Compound, Case, Functional, Remark, Result
a-Al2O3 slab with 7.2 surface OH per nm², "reaction InMe3 → InC2H6* + CH3* (InMe3 = trimethylindium), 1.11 nm² cell", r²SCAN+rVV10, this method missed its lab check on barriers; includes a surface proton's move; one patch of a glass that a learned potential made; the slab has a lower form, reaction barrier from the adsorbed state 0.37 eV
α-cristobalite SiO2(101) with 4.9 single silanols per nm², "reaction O-Ta(NMe2)4* + H2O → O-Ta(NMe2)3(OH)* + HNMe2 (co-reactant's ligand exchange; following O-H* + Ta(NMe2)5 → O-Ta(NMe2)4* + HNMe2; the grafted Ta is bonded to one O of the surface), 1.63 nm² cell", RPBE//r²SCAN+rVV10, r2SCAN+rVV10 missed its lab check on barriers, "energy barrier measured from the adsorbed state 0.62 eV; ETS − E(separated reactants) 0.28 eV; reverse reaction barrier relative to the adsorbed product state 1.17 eV; ΔE‡_overall, largest rise from any state to a subsequent one, desorption step included 0.62 eV"